Calculated properties

Co2Ni2CuRu2 in Pm by PBEsol+DMFT → highest long-lived on-site d-electron moment in the paramagnetic (PM) phase 1.031 μB, maximum equal-time d-shell moment 1.697 μB, quasiparticle mass renormalisation 2.002
MnPt6Ni in P4/mmm by PBEsol+DMFT → highest long-lived on-site d-electron moment in the paramagnetic (PM) phase 3.908 μB, maximum equal-time d-shell moment 4.026 μB